When Pt8Ag (No. 162) is calculated with EAM (force field) (remark: without LO-TO splitting), the maximum zone-center phonon frequency (no LO-TO splitting) is 178 cm⁻¹.

When Ti4C3Bi (No. 166) is calculated with DFT-PBEsol (remark: without LO-TO splitting), the maximum zone-center phonon frequency (no LO-TO splitting) is 642 cm⁻¹.

When Bi2Sb2S3Te3 (No. 10) is calculated with rVV10 (remark: without LO-TO splitting), the maximum zone-center phonon frequency (no LO-TO splitting) is 227 cm⁻¹.

We ran PET-OMAD-S (machine-learned potential) on HfRuPdGa (I-4m2) (remark: without LO-TO splitting) and found that its maximum zone-center phonon frequency (no LO-TO splitting) is 186 cm⁻¹.

We ran DFT-PBEsol on Hf2AgZn2 (No. 127) (remark: without LO-TO splitting) and found that its maximum zone-center phonon frequency (no LO-TO splitting) is 246 cm⁻¹.

We ran DFT-PBEsol on PdNi3 (No. 166) (remark: without LO-TO splitting) and found that its maximum zone-center phonon frequency (no LO-TO splitting) is 296 cm⁻¹.

We ran DFT-PBEsol on HfNbSn (I4/mmm) (remark: without LO-TO splitting) and found that its maximum zone-center phonon frequency (no LO-TO splitting) is 247 cm⁻¹.

We ran MACE-MPA-0 (machine-learned potential) on PtCu5Zn6 (Immm) (remark: without LO-TO splitting) and found that its maximum zone-center phonon frequency (no LO-TO splitting) is 193 cm⁻¹.